DFT results

BaCaGa in P4/nmm by r2SCAN => resistivity times mean free path along worst axis 40.5 ×10⁻¹⁶ Ω m², spin polarisation of current -76 %
V2MnRh3 in Cmmm by r2SCAN => resistivity times mean free path along worst axis 16.5 ×10⁻¹⁶ Ω m², spin polarisation of current -13 %
NbNi12Zn3 in P4/mmm by r2SCAN => resistivity times mean free path along worst axis 32.0 ×10⁻¹⁶ Ω m², spin polarisation of current 19 %
Li3ZnGa in P2_1/m by r2SCAN => resistivity times mean free path along worst axis 26.9 ×10⁻¹⁶ Ω m²
Y3Bi2Se in Immm by r2SCAN+rVV10 => resistivity times mean free path along worst axis 27.2 ×10⁻¹⁶ Ω m²
TaNb2Pt3 in Pmma by r2SCAN => resistivity times mean free path along worst axis 26.4 ×10⁻¹⁶ Ω m²
cobaltous chromate (CoCrO4) in I4_1md by r2SCAN+U => resistivity times mean free path along worst axis 44.2 ×10⁻¹⁶ Ω m², spin polarisation of current 100 %
Zr4NbN4 in I4/m by r2SCAN => resistivity times mean free path along worst axis 32.2 ×10⁻¹⁶ Ω m²
La6Ag2Au in P-3m1 by r2SCAN => resistivity times mean free path along worst axis 21.3 ×10⁻¹⁶ Ω m²
La2PdPt6B in R-3m by r2SCAN => resistivity times mean free path along worst axis 16.8 ×10⁻¹⁶ Ω m²
Ta2Co3Au2 in R-3m by r2SCAN => resistivity times mean free path along worst axis 19.2 ×10⁻¹⁶ Ω m², spin polarisation of current 18 %
Hf2Pd4ZnAl in P-3m1 by r2SCAN => resistivity times mean free path along worst axis 14.9 ×10⁻¹⁶ Ω m²